Simulation summary

With ωB97X-D3(BJ), we obtain for gaseous Ni(CO)2(NCMe)⁻ (doublet, anion of: (acetonitrile)dicarbonylnickel) a highest Hirshfeld spin population on one carbonyl ligand of 0.33 and a Hirshfeld spin population on the acetonitrile ligand of 0.27.